Calculated properties

orthorhombic Ge1 Hf1 Pd1 Si1 (Pmn21), at the lattice parameters of TiPdGeSi; PBEsol; lowest zone-center optical phonon frequency (negative if imaginary): 83.59 cm-1
rhombohedral O6 Sb1 Sc1 Zn2 (R3), +3.6% strain along [0001], no Poisson relaxation; r2SCAN; lowest zone-center optical phonon frequency (negative if imaginary): 72.77 cm-1; ⟨ε∞⟩: 4.272; directionally averaged long-wavelength refractive index: 2.067; refractive index difference ne − no: -0.006